Computed values

1. Al3P2As in Imm2, -0.75% uniaxial strain along [001]: GW (G0W0@PBE) theoretical energy band gap 2.17 eV
2. AuB3O6 in C2: GGA-PBE density 4.341 g/cm^3, average nearest-neighbor distance 1.446 Å, unit-cell parameter a 6.543 Å, unit-cell edge length b 6.167 Å, length of lattice vector c 6.206 Å, conventional unit-cell parameter β 96.27 deg
3. rhombohedral CrTaN2 in R-3m, same cell size and shape as CrMoN2: r²SCAN magnetic moment per atom 0.62 μB per atom
4. rhombohedral Hg2AsF in R3m: r²SCAN+rVV10 density of states N(E) averaged over approximately E_F ± 0.2 eV 0.222 states/eV per atom